Computed values

PET-MAD-S 1.6+D3(BJ) (machine-learned potential) run on trigonal Cd3Zn3SeTe5 (P3m1), under uniaxial strain of +2% in the [0001] direction finished: E_strain = 2.692 meV atom⁻¹, uniaxial stress (+ tensile, − compressive) = 1.449 GPa
r2SCAN meta-GGA run on orthorhombic WSiC2 (Pmn21) finished: D(E) averaged from about 0.2 eV below to about 0.2 eV above EF = 0.454 states/eV per atom
r2SCAN meta-GGA run on RbH (P63/mmc) finished: static dielectric constant ε0 = 6.8
mBEEF run on rhombohedral LaCo2Al (R-3m) finished: magnetic moment per atom = 0.75 μ_B/atom
r2SCAN meta-GGA run on MgNbGa2 (P4/mmm), on the lattice of MgZrGa2 finished: D(E) averaged from about 0.2 eV below to about 0.2 eV above EF = 0.493 states/eV per atom, average vF = 5.753 10⁵ m/s
r2SCAN+D3(BJ) run on TiWSSe3 (P3m1) finished: D(E) averaged from about 0.2 eV below to about 0.2 eV above EF = 0.312 states/eV per atom
DFT (PBEsol) run on Zr4InO2Se (P-6m2) finished: formation energy from the elements = -1.63 eV per atom
DFT (PBEsol) run on Cd3ZnSTe3 (R3m), -1.5% biaxial strain in the (11-20) plane finished: V/N = 29.6 Å³/atom
DFT (PBEsol) run on CsNaLiP (R3m) finished: V/N = 29.7 Å³/atom
r2SCAN+rVV10 run on monoclinic SnGeSeTe (P21/m), under uniaxial strain of +1% in the [010] direction (remark: without LO-TO splitting) finished: highest Γ-point phonon frequency = 204 1/cm
r2SCAN+D3(BJ) run on monoclinic In3AlTe6 (Cm) finished: average first-shell bond length around the Te site = 2.834 Å
rMS-RPBEl run on hexagonal TaZrN2 (P-62m) finished: theoretical band gap = 0.00 eV
DFT (PBEsol) run on rhombohedral InGa2AlSb4 (R3m) (remark: without LO-TO splitting) finished: highest Γ-point phonon frequency = 313 1/cm
SevenNet-l3i5 (machine-learned potential) run on trigonal Ta3Zr2CN4 (P3m1) finished: elastic stiffness constant C44 = 122.9 GPa, polycrystalline Poisson's ratio ν (Hill average) = 0.291, longitudinal wave speed cL in a polycrystal = 6.698 km s⁻¹, isotropic aggregate VS = 3.636 km s⁻¹, Debye temperature derived from elastic moduli = 532.8 K
r2SCAN meta-GGA run on triclinic Ta8MnMo (P-1) finished: mass per unit volume = 15.57 g cm⁻³, average nearest-neighbor distance ⟨dNN⟩ = 2.716 Å, unit cell dimension a = 5.418 Å, lattice constant b = 5.423 Å, c lattice constant = 6.348 Å, avg. distance from Mo to its 8 NNs = 2.736 Å
EAM (force field) run on PtCu2Al (I-4m2) finished: VRH shear modulus G = 36.36 GPa, Hill-averaged Young's modulus = 99.64 GPa, elastic stiffness constant C11 = 161.4 GPa, elastic stiffness constant C12 = 111.0 GPa, elastic stiffness constant C13 = 117.6 GPa, elastic stiffness constant C33 = 139.0 GPa
DFT (PBEsol) run on trigonal LaMnSbO6 (P312), (10-10) in-plane biaxial strain of -1% finished: largest local magnetic moment (spin contribution) = 2.501 Bohr magnetons, E_strain = 1.811 meV atom⁻¹, direction-averaged in-plane stress σip (positive for tension) = -2.228 GPa
PBE0 run on orthorhombic B4P3Sb (Amm2), under uniaxial strain of -0.75% in the [100] direction finished: theoretical min. direct gap = 1.899 eV
DFT (PBEsol) run on MgSb4O8 (P-1), on the lattice of MgBi4O8 finished: theoretical min. direct gap = 1.812 eV
AM05 run on tetragonal Cu2AuIn (P4/mmm) finished: formation energy from the elements = -0.05 eV per atom
HISS run on half-Heusler TiIrSb, 2 GPa finished: V/N = 18.6 Å³/atom
PET-OMAD-S (machine-learned potential) run on hexagonal nickel nitride (P6322), (10-10) in-plane biaxial strain of -1.2% (remark: without LO-TO splitting) finished: highest Γ-point phonon frequency = 642 1/cm
PET-MAD-S 1.6 (machine-learned potential) run on rhombohedral NaRhS2 (R-3m) finished: incompressibility = 72 GPa
MS-B86bl run on orthorhombic YTiB4 (Pmmm) (remark: doubtful: it includes the strain energy of another functional's geometry) finished: mixing energy relative to YB2 and TiB2 in the P6/mmm structure = 92.74 meV atom⁻¹